DFT results

Q: What does HSE06 give for half-Heusler IrZrAs?
A: The calculated minimum direct band gap is 1.06 eV.

Q: What does r2SCAN give for TiBeN₂ (space group P3̄m1)?
A: The E_f is -1.42 eV/atom.

Q: What does r2SCAN give for PbInBaH (space group P3m1)?
A: The E_f is -0.55 eV/atom.

Q: What does r2SCAN give for RbTaS3 (space group P63mc)?
A: The E_f is -1.31 eV/atom.